r2SCAN+rVV10 gives C₂H₄N₈O₆ (P1̄, triclinic) an energy separation between the two highest valence bands of 0.03 eV. r2SCAN predicts that Rb6Au3O (R-3) has a Fermi-level DOS projected onto Au 5d orbitals (per eV per Au atom) of 0.005 and a Fermi-level DOS projected onto O 2p orbitals (per eV per O atom) of 0.11. r2SCAN+rVV10 shifted to the HSE06 gap predicts that RbGdCdSe3 (Cmcm) has a direct absorption onset at α = 1 μm⁻¹ of 3.07 eV, a calculated optical absorption onset relative to Eg of 0.07 eV, a direct absorption onset at α = 10 μm⁻¹ of 3.35 eV, a direct-transition absorption coefficient α(589 nm) of 0.00 per μm and a maximum theoretical PV efficiency for a 0.5-micrometer-thick absorber (direct absorption only) of 3.9 %. HSE06 predicts that HfNbTe₄ (P3̄m1, trigonal) has a calculated band gap of 0.00 eV. r2SCAN gives Ni3Pt2 (R-3m) a 3d-projected electron count per Ni site in the occupied bands of 8.7, a centre of gravity of the occupied Ni 3d states with respect to the Fermi energy of -2.16 eV, a 5d-projected electron count per Pt site in the occupied bands of 9.0 and a centre of gravity of the occupied Pt 5d states with respect to the Fermi energy of -4.00 eV. r2SCAN predicts that TiTa6Nb5 (Immm) has an atomic volume of 17.9 A^3/atom. r2SCAN gives Pd3Zn4 (Immm) a mean Bader effective charge QB of Pd of -0.51 e and a mean Bader effective charge QB of Zn of 0.39 e. r2SCAN gives Cs₂HgZnF₆ (Fm3̄m, cubic) a formation energy per atom of -2.50 eV atom⁻¹. r2SCAN predicts that Sc₂Mn₅B₄ (Fmmm, orthorhombic) has a modulus of rigidity (G) of 85.2 GPa, a Young's modulus E of 218 GPa, a ν of 0.28, a mass per unit volume of 5.37 g/cm3, a bulk modulus (K) of 161 GPa and a universal anisotropy factor AU of 0.48. r2SCAN predicts that La₂PtZnIn (P2₁/m, monoclinic) has a DOS at the Fermi level (SOC included) of 0.55 per eV per atom. r2SCAN gives Ti₃FeCo₂ (P4/mmm, tetragonal) a site-resolved magnetic moment (Fe) of 1.48 μB and a site-resolved magnetic moment (Co) of 1.38 μB. r2SCAN gives NbW₃Be₈ (P3m1, trigonal) an absorptive part of the interband relative permittivity at 3 eV of 20 and an absorptive part of the interband relative permittivity at 5 eV of 10. r2SCAN+U predicts that K₃BiNi₂O₆ (C2/m, monoclinic) has a formation energy per atom of -1.41 eV atom⁻¹. r2SCAN predicts that Y₂Ag₁₅Zn₂ (R3̄m, rhombohedral) has an unscreened intraband plasma energy of 4.59 eV, a minimum unscreened plasma energy over polarizations of 4.46 eV, a lowest plasmon frequency of 7.99 eV, a Q_LSP (−ε′/ε″) at 633 nm of 1.9, a solar absorptivity of the opaque material of 21 % and a T_lum (film thickness 10 nm) of 43 %. r2SCAN+U gives Li₂PuMo₂O₁₀ (P1̄, triclinic) a size of the Mo NMR quadrupolar coupling CQ of 1.84 MHz and a frequency of the uppermost Mo NQR line of 0.515 MHz. r2SCAN predicts that Mn₂CuAl₃ (P4/mmm, tetragonal) has a 3d-projected electron count per Mn site in the occupied bands of 5.8, a centre of gravity of the occupied Mn 3d states with respect to the Fermi energy of -2.39 eV, a 3d-projected electron count per Cu site in the occupied bands of 9.7, a centre of gravity of the occupied Cu 3d states with respect to the Fermi energy of -4.21 eV, a 3p-projected electron count per Al site in the occupied bands of 2.5 and a centre of gravity of the occupied Al 3p states with respect to the Fermi energy of -4.04 eV.